HfPtSi2 (Pmn21), neutral Pt vacancy, 32-atom cell | PBEsol | DOS within ~0.4 eV of E_F 0.360 states/eV per atom
TiVWSi6 (P2), neutral W vacancy, 36-atom cell | HSE06 | DOS within ~0.4 eV of E_F 0.254 states/eV per atom
ordered Cs0.5K0.5MgSb0.5As0.5 (Imm2, No. 44) | LDA | calculated bandgap 0.85 eV
(001)-oriented ZrTiSi surface (I4/mmm, No. 139), thickness t = 14.7 Å | HSE06 | DOS within ~0.2 eV of E_F 0.712 states/eV per atom
Ag2H2OFI (P21), Br substituting for F, 1 in 4 | evGW0@r2SCAN | calculated width of the largest electronic gap close to E_F 3.137 eV | calculated HOMO-LUMO gap 3.137 eV
Pd6NiCu (C2/m, No. 12), neutral palladium on the copper site, 32 atoms per supercell, pure elements as reference | r2SCAN | ΔE_f 0.17 eV
Mn2Cr3AlSe8 (R-3m) | PBEsol | largest on-site spin moment 4.012 Bohr magnetons
Zr6C5 (C2/m), neutral B interstitial, 33-atom cell | HSE12s | DOS within ~0.4 eV of E_F 0.199 states/eV per atom
(11-20)-oriented AuSn2Sb surface (R-3m, No. 166), thickness t = 6.3 Å | PBEsol | DOS within ~0.2 eV of E_F 0.505 states/eV per atom
Mg3Y3AgCuZn (P-6), neutral Mg-on-Y antisite, 27-atom cell, from the pure elements | PBEsol | ΔE_f 0.57 eV
YLuAu6 (Pmm2, No. 25) | WC | formation enthalpy -0.75 eV per atom
YNi4Zn8 (C2/m), Co substituting for Ni, 1 in 8 | PBEsol | ΔE_sub 0.50 eV